We ran r2SCAN+rVV10 on Li/Hf co-doped zinc-blende GaN (2.08% Li and 4.17% Hf, as fractions of cation sites) (unstressed, disorder represented by a single Ga45Hf2LiN48 quasirandom cell) and found that its effective coordination number of N is 4.0 and its mean bond length of N is 1.951 Å. When Be/Zr co-doped zinc-blende AlN (12.5% Be and 12.5% Zr, as fractions of cation sites) (unstressed, disorder represented by a single Al36Be6Zr6N48 quasirandom cell) is calculated with r2SCAN+rVV10, the effective coordination number of N is 3.9 and the mean bond length of N is 1.902 Å. When monoclinic Hf0.5Zr0.5O2, space group P21/c, anion-doped with nitrogen (3.12% of anion sites) and containing 1.56% compensating oxygen vacancies (0% biaxial strain relative to the polar phase's (111) plane, lowest-energy orientation for this phase, one Hf16Zr16O61N2 SQS cell) is calculated with r2SCAN+rVV10 (remark: the monoclinic phase is strongly distorted), the effective coordination number of N is 3.7 and the mean bond length of N is 2.138 Å. We ran r2SCAN+rVV10 on Ga/Y co-doped zinc-blende AlN (16.7% Ga and 16.7% Y, as fractions of cation sites) (unstressed, disorder represented by a single Al32Ga8Y8N48 quasirandom cell) and found that its effective coordination number of N is 3.7 and its mean bond length of N is 1.934 Å. We ran r2SCAN+rVV10 on rs-GaN with 37.5 cation% Zn and 12.5 cation% W (unstressed, disorder represented by a single Ga24Zn18W6N48 quasirandom cell) and found that its effective coordination number of N is 4.4 and its mean bond length of N is 2.051 Å. We ran r2SCAN+rVV10 on layered hexagonal (held flat) AlN with Mg on 12.5% of the cation sites and Zr on 12.5% of the cation sites, with the dopants filling whole columns along c (no applied stress or strain, modeled with an Al36Mg6Zr6N48 cell) and found that its effective coordination number of N is 4.4 and its mean bond length of N is 1.981 Å. When zinc blende AlN with Li on 8.33% of the cation sites and Ti on 16.7% of the cation sites (stress-free, one quasi-random Al36Ti8Li4N48 cell) is calculated with r2SCAN+rVV10, the effective coordination number of N is 3.9 and the mean bond length of N is 1.903 Å. We ran r2SCAN+rVV10 on rs-AlN with 8.33 cation% Zn and 8.33 cation% Sn (unstressed, disorder represented by a single Al40Zn4Sn4N48 quasirandom cell) and found that its effective coordination number of N is 5.9 and its mean bond length of N is 2.050 Å. We ran r2SCAN+rVV10 on Li/Hf co-doped zinc-blende AlN (2.08% Li and 4.17% Hf, as fractions of cation sites) (unstressed, disorder represented by a single Al45Hf2LiN48 quasirandom cell) and found that its effective coordination number of N is 4.0 and its mean bond length of N is 1.899 Å. We ran r2SCAN+rVV10 on rs-AlN with 25 cation% Mg and 25 cation% Sn (unstressed, disorder represented by a single Al24Mg12Sn12N48 quasirandom cell) and found that its effective coordination number of N is 5.7 and its mean bond length of N is 2.115 Å. We ran r2SCAN+rVV10 on rs-AlN with 8.33 cation% Sr and 8.33 cation% Sn (unstressed, disorder represented by a single Al40Sr4Sn4N48 quasirandom cell) and found that its effective coordination number of N is 5.2 and its mean bond length of N is 2.054 Å. When Sr/Sn co-doped zinc-blende AlN (25% Sr and 25% Sn, as fractions of cation sites) (unstressed, disorder represented by a single Al24Sr12Sn12N48 quasirandom cell) is calculated with r2SCAN+rVV10, the effective coordination number of N is 3.0 and the mean bond length of N is 1.972 Å. When layered hexagonal (held flat) Al0.67Sc0.33N with Si on 2.08% of the cation sites and C on 2.08% of the anion sites (stress-free, one quasi-random Al31Sc16SiCN47 cell) is calculated with r2SCAN+rVV10, the effective coordination number of N is 4.5, the mean bond length of N is 2.008 Å, the effective coordination number of C is 4.1 and the mean bond length of C is 2.002 Å. We ran r2SCAN+rVV10 on vacancy-compensated Hf-doped Al0.75Sc0.25N in the layered hexagonal phase, kept flat, with 6.25% Hf and 2.08% vacancies per cation site (pinned to the wurtzite polymorph's (0001) surface mesh, biaxial in-plane strain of 0%, cation disorder from a single Al32Sc12Hf3N48 SQS) and found that its effective coordination number of N is 3.6 and its mean bond length of N is 1.912 Å. We ran r2SCAN+rVV10 on rs-AlN with 12.5 cation% Zn and 12.5 cation% Ge (unstressed, disorder represented by a single Al36Zn6Ge6N48 quasirandom cell) and found that its effective coordination number of N is 5.9 and its mean bond length of N is 2.037 Å. We ran r2SCAN+rVV10 on Ca-Hf co-doped h-BN-like AlN (8.33% Ca, 8.33% Hf of cation sites), constrained to be planar (pinned to the wurtzite polymorph's (0001) surface mesh, biaxial in-plane strain of +1%, cation disorder from a single Al40Ca4Hf4N48 SQS) and found that its effective coordination number of N is 3.5 and its mean bond length of N is 1.884 Å.